Simulation summary

| Crystal | Symmetry | System | Functional | Remark | Highest zone-center phonon frequency [cm-1] |
|---|---|---|---|---|---|
| monoclinic Nb$_2$Ta | C2/m | +1% uniaxial strain along [100] | HSE06 hybrid DFT | without LO-TO splitting | 192 |